Simulation summary

Q: What does DFT (LDA) give for CsRbHg$_2$Bi$_2$ (P4mm)?
A: The density of states within about 0.2 eV of the Fermi energy is 0.187 states/eV per atom.

Task: estimate the hybrid DFT (HSE06) result for TiCoPtAl (F222).
Answer: theoretical band gap 0.0 eV

Task: estimate the SevenNet-0 (machine-learned potential) result for CeIrSi$_3$ (I4mm).
Answer: softest optical mode frequency at q = 0 (negative if unstable) 71.41 1/cm

Q: What does SevenNet-0 (machine-learned potential) give for PbSnSSe (R3m) (ε$_{biax}$ = -1% in the (0001) plane)?
A: The strain energy E$_s$ is 0.719 meV atom⁻¹ and the mean biaxial stress (tension positive) is -0.415 GPa.

Q: What does HSE12s give for Hf$_{10}$PbSi (C2/m)?
A: The theoretical band gap is 0.0 eV.

Task: estimate the hybrid DFT (HSE06) result for HfVTi$_2$S$_8$ (P3m1) (with the lattice vectors of HfZrTi$_2$S$_8$).
Answer: highest spin magnetic moment among all atomic sites 1.146 Bohr magnetons

Q: What does DFT (LDA) give for WRh$_4$ (I4/mmm)?
A: The theoretical band gap is 0.0 eV.

Q: What does HSEsol give for BaMgAl (I4/mmm) (ε_[110] = +1%, uniaxial)?
A: The density of states within about 0.2 eV of the Fermi energy is 0.564 states/eV per atom, the strain energy E$_s$ is 0.539 meV atom⁻¹ and the uniaxial tensile stress (negative in compression) is 0.476 GPa.